HSEsol predicts that δ-MoN (No. 186) has a m_spin(Mo) of 0.00 μ_B.
r2SCAN+D3 gives monoclinic MoO2 (No. 14) a m_spin(Mo) of 0.00 μ_B.